Relaxed structures from a DFT study of the P vacancy at the P core of the 90° Shockley partial in InP (F-43m)

They can include metastable forms and reference structures, such as a clean host or a free molecule. Learned potentials proposed many of the starting structures, and made any amorphous part.

The defect in the dipole's cell (In288P287, charge -2, net moment 1 μB), relaxed in r2SCAN:
575
Lattice="20.4103 -20.5032 0.021 22.9027 20.5032 -0.0398 0 0 16.707" pbc="T T T"
P 11.413 -10.695 0.016
In 21.088 -9.826 0.004
P 21.141 -7.266 0.008
P 28.308 -7.252 0.013
In 8.955 -6.375 0.012
In 23.554 -6.395 0.006
In 30.706 -6.401 0.031
P 30.796 -3.855 0.044
P 8.855 -3.817 0.011
P 16.487 -3.848 -0.002
P 23.699 -3.839 0.009
In 18.935 -2.99 0.005
In 26.111 -2.956 -0.004
P 19.363 -0.455 0.001
P 26.534 -0.421 -0.008
In 8.186 0.409 0.033
In 21.771 0.437 -0.01
P 22.07 2.987 0.002
P 29.333 2.966 0.012
In 17.376 3.903 0.002
In 24.492 3.856 0.005
P 31.875 6.31 0.027
P 17.44 6.447 0.003
P 24.601 6.416 0.002
In 34.293 7.213 -0.02
In 19.834 7.282 -0.003
In 27.024 7.262 0.009
P 19.842 9.833 -0.007
P 27.055 9.826 -0.007
In 15.024 10.685 -0.002
In 22.238 10.693 -0.015
In 29.48 10.668 -0.001
P 14.969 13.239 0.008
P 29.445 13.236 -0.023
In 24.587 14.103 -0.031
P 3.533 -0.442 0.059
In 31.828 3.706 0.069
In 33.193 -3.023 0.224
In 14.546 0.596 0.203
P 33.922 -0.592 0.892
In 12.055 0.599 1.467
P 36.001 -0.623 1.773
P 12.755 -3.724 1.93
In 12.674 -6.305 2.029
In 40.827 0.436 1.995
P 11.421 3.043 2.015
In 6.751 3.899 2.031
In 13.783 3.95 2.05
In 9.062 7.29 2.032
P 20.832 16.644 2.02
In 23.218 17.511 2.028
P 22.833 20.057 2.025
P 17.61 -17.514 2.069
In 20.018 -16.655 2.084
P 19.906 -14.099 2.088
P 27.08 -14.057 2.068
In 15.016 -13.283 2.093
In 22.312 -13.242 2.091
P 15.033 -10.698 2.091
P 22.285 -10.685 2.091
P 29.447 -10.674 2.081
In 31.857 -9.887 2.089
In 10.217 -9.78 2.109
In 17.459 -9.832 2.095
In 24.685 -9.815 2.094
P 31.848 -7.356 2.094
P 17.518 -7.263 2.103
P 24.723 -7.262 2.096
P 10.234 -7.188 2.099
In 19.946 -6.408 2.098
In 27.125 -6.408 2.096
P 27.226 -3.855 2.093
P 5.228 -3.823 2.098
P 20.099 -3.847 2.109
In 36.519 -3.126 2.077
In 22.528 -2.971 2.096
In 29.624 -3.013 2.109
In 7.649 -2.918 2.137
In 15.284 -2.931 2.064
P 29.98 -0.472 2.058
P 15.906 -0.442 2.125
P 22.904 -0.427 2.099
In 4.783 0.43 2.124
In 18.282 0.423 2.119
In 25.334 0.453 2.062
P 4.389 2.977 2.067
P 18.505 2.981 2.091
P 25.69 2.999 2.099
In 35.513 3.688 2.068
In 20.901 3.849 2.097
In 28.15 3.831 2.111
P 35.498 6.298 2.064
P 21.006 6.408 2.089
P 28.235 6.4 2.101
P 13.835 6.485 2.08
In 30.681 7.213 2.12
In 16.238 7.282 2.082
In 23.409 7.276 2.092
P 16.232 9.829 2.079
P 23.439 9.837 2.078
P 30.709 9.803 2.089
In 18.629 10.668 2.077
In 25.85 10.695 2.081
P 18.577 13.217 2.058
P 25.815 13.257 2.062
In 20.962 14.09 2.053
In 28.234 14.117 2.07
In 34.231 -6.526 2.185
P 33.006 2.858 2.231
P 34.173 -4.002 2.337
P 7.239 -0.378 2.251
In 32.328 0.367 2.624
P 12.318 -0.419 3.859
In 37.137 0.415 3.937
In 11.647 -2.887 4.09
P 39.614 -0.439 4.05
In 1.129 0.431 4.132
In 28.826 0.422 4.113
P 14.917 2.977 4.125
P 36.85 2.961 4.133
P 7.871 3.106 4.143
In 39.279 3.831 4.117
In 10.261 3.943 4.115
P 10.252 6.484 4.123
P 22.172 13.235 4.142
In 24.574 14.093 4.145
P 24.439 16.648 4.121
In 19.651 17.524 4.108
P 21.22 -17.52 4.171
In 23.62 -16.662 4.179
P 16.274 -14.109 4.175
P 23.503 -14.107 4.179
In 18.692 -13.251 4.177
In 25.898 -13.248 4.175
P 11.421 -10.69 4.192
P 18.677 -10.689 4.179
P 25.853 -10.697 4.18
In 28.251 -9.863 4.175
In 13.833 -9.777 4.171
In 21.09 -9.831 4.18
P 21.142 -7.272 4.183
P 28.25 -7.325 4.184
P 13.862 -7.189 4.152
In 30.665 -6.582 4.187
In 16.313 -6.37 4.187
In 23.549 -6.399 4.182
In 9.033 -6.247 4.192
P 30.633 -4.064 4.178
P 37.723 -3.915 4.163
P 16.433 -3.805 4.198
P 23.69 -3.845 4.186
P 9.068 -3.637 4.197
In 3.94 -2.993 4.172
In 18.903 -2.968 4.193
In 26.099 -2.979 4.182
P 3.538 -0.449 4.165
P 26.43 -0.432 4.182
In 14.716 0.402 4.201
In 21.776 0.437 4.219
P 29.349 2.95 4.216
P 22.08 2.989 4.188
In 17.307 3.835 4.167
In 24.501 3.86 4.189
P 31.879 6.339 4.24
P 17.4 6.396 4.171
P 24.614 6.424 4.181
In 19.8 7.248 4.172
In 34.308 7.22 4.158
In 12.649 7.295 4.172
In 27.038 7.281 4.186
P 12.638 9.831 4.176
P 19.824 9.804 4.161
P 27.08 9.852 4.17
In 15.051 10.612 4.192
In 22.22 10.677 4.162
In 29.511 10.71 4.176
P 15.033 13.143 4.222
P 29.513 13.299 4.155
In 17.398 14.04 4.162
P 19.348 -0.434 4.258
In 31.852 3.754 4.322
In 32.934 -3.13 4.415
In 8.357 0.588 4.383
P 32.245 -0.654 5.105
In 10.842 0.589 5.656
P 30.197 -0.626 6.011
P 36.181 -0.504 6.076
In 40.849 0.435 6.134
In 36.521 -3.05 6.227
P 11.425 3.04 6.18
In 13.815 3.863 6.23
P 13.828 6.42 6.246
In 9.063 7.283 6.226
P 18.601 13.189 6.239
P 25.8 13.244 6.236
In 20.976 14.091 6.231
In 28.218 14.099 6.233
P 20.851 16.648 6.2
In 23.234 17.521 6.213
P 22.875 20.072 6.19
P 17.597 -17.518 6.253
In 20.012 -16.663 6.262
P 19.901 -14.104 6.269
P 27.078 -14.064 6.278
In 15.067 -13.232 6.265
In 22.309 -13.249 6.27
P 15.054 -10.662 6.256
P 22.279 -10.69 6.272
P 29.448 -10.675 6.266
In 31.853 -9.866 6.292
In 10.218 -9.785 6.283
In 17.479 -9.818 6.267
In 24.678 -9.823 6.266
P 17.533 -7.257 6.262
P 24.713 -7.271 6.273
P 31.845 -7.331 6.302
P 10.233 -7.192 6.278
In 34.246 -6.541 6.324
In 19.959 -6.404 6.271
In 27.118 -6.437 6.277
In 12.673 -6.308 6.266
P 27.202 -3.887 6.281
P 5.202 -3.848 6.255
P 20.112 -3.848 6.27
P 12.743 -3.721 6.273
In 29.604 -3.12 6.266
In 22.539 -2.974 6.28
In 7.613 -2.925 6.262
In 15.251 -2.915 6.31
P 6.988 -0.435 6.315
P 22.959 -0.436 6.296
In 4.617 0.422 6.293
In 18.117 0.434 6.331
In 25.375 0.457 6.308
P 4.376 2.982 6.256
P 18.475 2.982 6.265
P 25.693 3.005 6.284
In 20.883 3.841 6.268
In 28.142 3.844 6.284
In 35.646 3.829 6.268
In 6.75 3.889 6.259
P 20.993 6.403 6.263
P 28.234 6.408 6.281
P 35.556 6.394 6.251
In 16.227 7.244 6.267
In 30.679 7.222 6.326
In 23.399 7.269 6.263
P 16.241 9.789 6.281
P 23.429 9.83 6.253
P 30.707 9.809 6.275
In 18.635 10.642 6.254
In 25.842 10.684 6.254
P 34.212 -4.008 6.394
P 15.655 -0.376 6.428
P 33.228 2.927 6.415
In 33.891 0.451 6.714
P 10.572 -0.437 8.033
In 37.385 0.399 8.126
P 13.896 -7.24 8.331
P 37.721 -3.942 8.294
In 11.27 -2.907 8.262
P 39.772 -0.454 8.259
P 26.678 -0.432 8.312
In 29.191 0.413 8.304
P 36.874 2.926 8.343
P 7.928 2.985 8.325
P 29.403 2.961 8.347
P 14.995 3.11 8.342
In 39.281 3.842 8.32
In 10.288 3.902 8.28
P 10.249 6.45 8.309
In 12.649 7.266 8.334
P 27.052 9.825 8.347
In 22.234 10.696 8.342
P 29.441 13.24 8.332
P 22.183 13.252 8.328
In 17.399 14.02 8.32
In 24.587 14.106 8.326
P 24.458 16.662 8.308
In 19.654 17.494 8.293
P 21.214 -17.52 8.355
In 23.61 -16.656 8.361
P 16.278 -14.098 8.359
P 23.51 -14.096 8.36
In 18.696 -13.242 8.361
In 25.893 -13.193 8.351
P 11.417 -10.692 8.375
P 18.677 -10.679 8.361
P 25.876 -10.645 8.356
In 13.84 -9.815 8.354
In 21.093 -9.821 8.362
In 28.28 -9.802 8.352
P 21.146 -7.261 8.365
P 28.313 -7.251 8.365
In 8.953 -6.374 8.368
In 16.337 -6.4 8.357
In 23.558 -6.392 8.367
In 30.715 -6.402 8.382
P 8.852 -3.816 8.367
P 16.491 -3.845 8.355
P 23.711 -3.833 8.369
P 30.8 -3.845 8.387
In 3.966 -2.98 8.356
In 18.941 -2.985 8.368
In 26.126 -2.955 8.373
P 19.374 -0.45 8.364
P 3.537 -0.441 8.422
In 1.11 0.427 8.359
In 8.181 0.407 8.389
In 21.788 0.437 8.37
P 22.069 2.989 8.36
In 17.371 3.906 8.359
In 24.49 3.86 8.366
P 31.896 6.279 8.406
P 17.435 6.449 8.362
P 24.596 6.419 8.357
In 34.301 7.217 8.353
In 19.828 7.284 8.354
In 27.021 7.26 8.367
P 12.64 9.808 8.351
P 19.838 9.834 8.352
In 15.043 10.625 8.37
In 29.475 10.674 8.356
P 15.016 13.165 8.401
In 31.912 3.66 8.524
In 33.238 -3.113 8.553
In 14.54 0.596 8.559
P 33.999 -0.646 9.076
In 12.05 0.598 9.822
P 36.03 -0.656 10.017
P 12.755 -3.724 10.284
P 17.616 -17.511 10.441
In 20.024 -16.652 10.447
P 19.91 -14.095 10.448
P 27.083 -14.049 10.425
In 22.316 -13.238 10.448
P 15.034 -10.706 10.447
P 22.292 -10.68 10.448
P 29.448 -10.659 10.44
In 12.674 -6.306 10.385
In 36.534 -3.165 10.391
In 15.283 -2.931 10.419
P 22.988 -0.425 10.446
In 25.458 0.432 10.419
In 40.826 0.44 10.397
P 4.391 2.982 10.424
P 11.419 3.043 10.371
P 18.502 2.984 10.445
P 25.709 2.99 10.438
In 35.494 3.65 10.443
In 6.752 3.906 10.387
In 13.781 3.949 10.407
P 35.501 6.27 10.42
P 21.002 6.412 10.444
P 28.244 6.38 10.442
P 13.835 6.483 10.44
In 9.063 7.303 10.39
In 23.405 7.279 10.446
P 23.436 9.84 10.434
P 30.707 9.804 10.44
In 18.631 10.668 10.441
In 25.848 10.696 10.434
P 18.582 13.218 10.432
P 25.812 13.259 10.419
In 20.966 14.09 10.417
In 28.231 14.121 10.425
P 20.837 16.644 10.396
In 23.221 17.514 10.395
P 22.833 20.06 10.399
In 15.014 -13.295 10.45
In 31.852 -9.854 10.453
In 10.216 -9.781 10.467
In 17.459 -9.833 10.451
In 24.692 -9.808 10.451
P 17.523 -7.263 10.458
P 24.737 -7.256 10.452
P 31.84 -7.318 10.466
P 10.233 -7.189 10.454
In 34.238 -6.539 10.533
In 19.953 -6.404 10.456
In 27.139 -6.397 10.453
P 5.225 -3.819 10.456
P 20.117 -3.842 10.465
P 27.254 -3.848 10.456
In 22.551 -2.963 10.461
In 29.651 -2.995 10.49
In 7.647 -2.916 10.494
P 30.142 -0.484 10.471
P 15.903 -0.442 10.478
In 4.783 0.434 10.487
In 18.277 0.425 10.473
In 28.169 3.803 10.458
In 20.898 3.855 10.451
In 30.684 7.215 10.472
In 16.24 7.275 10.451
P 16.238 9.819 10.467
P 7.238 -0.376 10.609
P 33.057 2.652 10.644
P 34.198 -4.021 10.679
In 32.618 -0.022 11.134
P 12.317 -0.42 12.212
In 11.646 -2.888 12.444
P 39.523 -0.443 12.403
In 36.993 0.367 12.353
P 21.229 -17.514 12.532
In 23.628 -16.65 12.537
P 16.264 -14.124 12.533
P 23.516 -14.092 12.535
In 18.682 -13.257 12.534
In 25.91 -13.22 12.531
P 11.421 -10.704 12.544
P 18.677 -10.693 12.534
P 25.882 -10.664 12.535
In 13.83 -9.785 12.525
In 21.092 -9.829 12.536
In 28.279 -9.798 12.532
P 21.154 -7.269 12.537
P 13.862 -7.195 12.505
P 28.31 -7.25 12.54
In 16.313 -6.372 12.54
In 23.564 -6.389 12.54
In 9.033 -6.247 12.545
P 37.69 -3.894 12.532
P 16.435 -3.807 12.55
P 23.727 -3.836 12.544
In 3.938 -2.99 12.533
In 18.906 -2.968 12.542
P 3.533 -0.446 12.527
P 26.565 -0.427 12.544
In 1.124 0.434 12.504
In 21.797 0.433 12.544
P 36.833 2.928 12.499
P 14.918 2.976 12.479
P 22.086 2.987 12.531
P 7.873 3.111 12.497
In 17.308 3.835 12.525
In 39.257 3.813 12.481
In 24.509 3.852 12.529
In 10.263 3.95 12.47
P 17.404 6.394 12.537
P 24.616 6.418 12.525
P 10.255 6.492 12.478
In 34.304 7.202 12.512
In 12.65 7.308 12.526
In 19.801 7.252 12.531
In 27.041 7.272 12.524
P 12.638 9.846 12.529
P 19.826 9.808 12.524
P 27.081 9.845 12.516
In 22.221 10.679 12.521
In 29.508 10.715 12.523
P 22.173 13.236 12.506
P 29.513 13.302 12.506
In 17.382 14.062 12.522
In 24.574 14.094 12.504
P 24.438 16.65 12.487
In 19.622 17.529 12.47
In 30.712 -6.4 12.552
P 30.788 -3.863 12.565
P 9.068 -3.637 12.551
In 26.146 -2.961 12.561
In 33.054 -2.643 12.578
P 19.362 -0.435 12.598
In 14.713 0.402 12.554
In 29.031 0.393 12.61
P 29.352 2.956 12.566
In 31.849 3.719 12.638
P 31.881 6.315 12.568
In 15.043 10.645 12.563
P 15.013 13.181 12.603
In 8.361 0.593 12.737
In 10.845 0.593 14.009
P 35.911 -0.499 14.465
In 40.78 0.42 14.493
P 11.429 3.044 14.532
P 22.829 20.074 14.541
P 17.592 -17.524 14.608
In 20.006 -16.665 14.616
P 19.901 -14.104 14.622
P 27.085 -14.053 14.631
In 15.03 -13.268 14.619
In 22.309 -13.243 14.622
P 15.041 -10.688 14.608
P 22.29 -10.682 14.624
P 29.455 -10.655 14.618
In 10.218 -9.787 14.63
In 17.466 -9.832 14.619
In 24.69 -9.803 14.618
In 31.854 -9.827 14.635
P 17.529 -7.268 14.614
P 31.836 -7.29 14.645
P 10.233 -7.194 14.628
P 24.744 -7.248 14.627
In 19.955 -6.41 14.621
In 27.15 -6.381 14.63
In 34.188 -6.373 14.647
In 12.672 -6.31 14.617
P 5.205 -3.85 14.609
P 20.111 -3.853 14.618
P 27.297 -3.833 14.645
P 12.744 -3.723 14.625
In 22.54 -2.977 14.622
In 36.463 -2.998 14.588
In 7.615 -2.924 14.615
In 29.696 -2.92 14.649
P 30.355 -0.455 14.631
P 22.954 -0.439 14.627
In 4.624 0.427 14.647
In 25.373 0.448 14.614
P 4.383 2.987 14.61
P 18.481 2.977 14.616
P 25.688 3 14.626
In 35.541 3.728 14.613
In 20.89 3.837 14.614
In 6.755 3.899 14.612
In 13.819 3.867 14.581
In 28.135 3.85 14.631
P 35.523 6.325 14.6
P 13.831 6.424 14.594
P 21 6.399 14.615
P 28.231 6.414 14.624
In 30.676 7.228 14.645
In 9.067 7.301 14.577
In 16.226 7.258 14.625
In 23.407 7.263 14.612
P 16.237 9.807 14.641
P 23.435 9.825 14.605
P 30.705 9.814 14.615
In 18.631 10.658 14.611
In 25.847 10.678 14.603
P 18.587 13.206 14.599
P 25.805 13.24 14.588
In 20.964 14.099 14.589
In 28.221 14.097 14.587
P 20.828 16.656 14.561
In 23.213 17.525 14.569
P 34.09 -3.816 14.668
In 15.251 -2.916 14.66
P 6.993 -0.434 14.668
In 18.12 0.43 14.671
P 33.116 2.811 14.716
P 15.657 -0.377 14.777
In 33.288 0.175 15.039
P 10.577 -0.436 16.385
In 37.231 0.369 16.464
In 11.273 -2.906 16.614
P 39.669 -0.45 16.608
In 29.002 0.413 16.59
In 10.291 3.905 16.631
In 19.608 17.505 16.644
P 21.215 -17.522 16.703
In 23.61 -16.656 16.712
P 16.266 -14.108 16.709
P 23.509 -14.095 16.711
In 18.684 -13.249 16.71
In 25.892 -13.192 16.703
P 18.672 -10.685 16.711
P 25.875 -10.644 16.709
In 13.836 -9.818 16.702
In 28.278 -9.8 16.705
P 13.894 -7.243 16.681
In 16.334 -6.404 16.706
P 37.664 -3.916 16.657
In 3.966 -2.981 16.705
In 1.104 0.425 16.695
P 36.841 2.918 16.683
P 7.932 2.986 16.677
P 14.999 3.11 16.693
In 39.251 3.83 16.662
P 10.253 6.453 16.656
In 12.653 7.272 16.678
P 12.641 9.814 16.684
P 22.184 13.25 16.676
In 17.37 14.047 16.672
P 24.458 16.66 16.653
